First-principles data

| Compound | Space group | Case | Functional | Remark | Result |
|---|---|---|---|---|---|
| clean tungsten (110) surface | - | reaction HfI4 → HfI3* + I* at a full inhibitor layer of ethanol (bound by EtOH → C2H5O* + ½ H2; 6.7 per nm²), less one molecule per cell,, A = 1.48 nm² per cell | rev-vdW-DF2//r2SCAN+rVV10 | not checked against measurements; a lower path may exist; from a constrained structure, not a true saddle; the inhibitors move aside, over an unknown barrier; the reference layer relaxed to a lower form; the top may be a constrained point on the way into the layer | ETS relative to the separated reactants 0.11 eV; change in transition-state energy due to the inhibitor (inhibited − uninhibited, most favorable site on each) 4.81 eV |
| tetragonal pentamolybdenum trisilicide (Mo₅Si₃) | No. 140 | off-center N_Mo, Wyckoff position 4b (Mo) | r²SCAN | - | defect relaxation volume (192-site supercell) -3.5 Å³; nearest defect atom–Si distance 1.84 Å; off-center displacement of the N defect atom 1.34 Å; Bader net charge of the nitrogen atom forming the defect -1.58 e |
| reaction Ru(CH2CHCHCH2)(PhEt)* → Ru(CH2CHCHCH)(PhEt)* + H* on Ru(0001) precovered with 1.3 PhEt per nm² | - | 1.59 nm² cell, PhEt: ethylbenzene | rev-vdW-DF2 | this method missed its lab check on clean surfaces' barriers | activation barrier relative to the adsorbed reactant 0.31 eV; apparent activation barrier, referenced to the gas-phase reactant -2.30 eV; transition-state energy relative to that on the clean surface, both referenced to the gas phase 0.61 eV |
| a-Si:H with 10 at.% H (H₁₂Si₁₀₈ model) | - | reaction Si-H + H2O → Si-OH + H2 of one molecule with one Si-H bond, at one 1.49 Å bond picked as typical, with the attacked Si bonded to H at 1.49, H at 1.49, Si at 2.30 and Si at 2.30 Å, and the leaving H to 1 Si | r2SCAN+rVV10 | this method missed its lab check on reaction energies; a learned potential made the glass; some cells of the glass have a lower form | reaction Gibbs energy including by-product desorption to the gas phase at 25 °C and 1 bar of each gas -0.52 eV; reaction Gibbs energy including by-product desorption to the gas phase at 400 °C and 1 bar of each gas -0.40 eV; reaction Gibbs energy including by-product desorption to the gas phase at 900 °C and 1 bar of each gas -0.28 eV |